HSE06 ΔSCF on r²SCAN+rVV10 geometries predicts that a surface Hf atom (bonded to 6 O; 0.9 Å below the adsorbate-free surface's top heavy atom) beside intact adsorbed trisilylamine on clean (001) face of HfO2 in the monoclinic phase (adsorption density 0.95 nm⁻²) (remark: its lab check passed, but had no case like this; the surface is metastable, as it has a lower form; its calibration, in a metal, may not carry over; at best metastable, as a reacted form is lower; a bond of the surface opens; less sure for a transition metal in a compound) has a Hf 4f7/2 binding energy (referenced to the vacuum level of the adsorbate-free surface, calibrated to one measured line) of 22.21 eV.